Formula, Case, Theory, TS energy vs. gas-phase reactant [eV]
the reaction Mo((CH3)3CN)2(N(CH3)2)2* → Mo((CH3)3CN)(N(CH3)2)2* + (CH3)3CN* on Mo(321) precovered with 5.4 Si per nm², 1.67 nm² cell, RPBE//rev-vdW-DF2, 1.64